DFT results

## InGaZnO4 in the amorphous phase, O atom (bonded to 3 In and 1 Zn; 2.75 Å from the defect) at an O vacancy holding two H (charge 0; as two H on metals; the missing O was bonded to 3 In and 1 Ga; nearest metals Ga at 1.7 Å, In at 2.1 Å, In at 2.3 Å, In at 2.6 Å and Zn at 3.4 Å)
r2SCAN results
remark: not checked against measurements; a learned potential made the glass; with the core hole its sign may differ
initial-state O 1s binding energy relative to the average for oxygen in the defect-free film: -0.21 eV
ΔE_B(O 1s, initial state) with respect to the same site in the defect-free cell: 0.30 eV